| Compound | Space group | System | Functional | Remark | Result |
|---|---|---|---|---|---|
| (100) CaMnFeGe2 surface | I-4m2, No. 119 | 5.8-Å-thick slab | HSE12s | - | mean density of states in a window of roughly ±0.2 eV centred on E_F 0.314 states/eV per atom; spin polarisation near the Fermi level -0.08 %; highest spin magnetic moment among all atomic sites 3.998 μ_B |
| Co2NiCu5 | Pmm2, No. 25 | neutral Co antisite on the Cu site (Co_Cu) (site 4 of 5), 32-atom host supercell | DFT (LDA) | - | mean density of states in a window of roughly ±0.4 eV centred on E_F 0.878 states/eV per atom; spin polarisation near the Fermi level -49.42 %; total magnetic moment per cell 14.64 μ_B; highest spin magnetic moment among all atomic sites 1.524 μ_B |
| Ca2NiO4 | Fd-3m, No. 227 | - | N12 | - | net magnetic moment μ 0.57 μ_B/atom |
| Cu2Al2STe3 | C2, No. 5 | Cl atom occupying a S lattice site (Cl_S), sublattice concentration 1/4 | hybrid DFT (HSE06) | doubtful: it includes the strain energy of another functional's geometry | substitution energy E_sub 1.95 eV |
| V3Cr5 | Cmmm | Mn substituting for V (site 1 of 2), 1 in 12 | TM | doubtful: it includes the strain energy of another functional's geometry | substitution energy E_sub -0.08 eV |
| La2PbI2 | P-3m1, No. 164 | freestanding sheet, number of layers: 1 | optB86b-vdW | - | ionisation energy 4.45 eV |
| Mg2CuAl | P4mm, No. 99 | Zn atom occupying a Mg lattice site (Zn_Mg) (next to 1 Al, 4 Cu and 8 Mg), sublattice concentration 1/16 | rMS-RPBEl | - | mean density of states in a window of roughly ±0.4 eV centred on E_F 0.339 states/eV per atom |
| Ta4V2C3 | P3m1, No. 156 | Mn atom occupying a Ta lattice site (Mn_Ta) (site 3 of 4), sublattice concentration 1/16 | DFT (r2SCAN) | - | substitution energy E_sub 1.42 eV |